DFT results

HSE predicts that a substitutional chlorine impurity at the bromine site (5-fold site) in Br4FeNa2 [Cmmm, orthorhombic] (12.5% Cl-doped) has a cell parameter a of 8.480 angstrom, a ⟨dNN⟩ (dopant site, 5-fold coordination) of 2.797 angstrom and a relative change in mean atomic volume of -2.633 %.

r²SCAN predicts that CrMoCN [P-3m1] has a cell parameter a of 2.777 angstrom and a length of lattice vector c of 10.93 angstrom.

GGA-PBEsol gives NiAl [P3m1] a cell parameter a of 2.719 angstrom, a length of lattice vector c of 11.69 angstrom, a density of 5.706 g cm⁻³, an average nearest-neighbor distance of 2.421 angstrom and a shortest interatomic distance of 2.403 angstrom. Experimentally, NiAl (B2, Pm-3m) has a density of 5.9 g/cm³ (approximate).

r²SCAN predicts that a substitutional iron impurity at the copper site in CuGaZr [Pnma, orthorhombic] (site fraction 1/8) has a cell parameter a of 6.515 angstrom, a length of lattice vector b of 4.145 angstrom, a length of lattice vector c of 7.245 angstrom, a ⟨dNN⟩ (dopant site, 10-fold coordination) of 2.715 angstrom and a relative change in mean atomic volume of -0.275 %.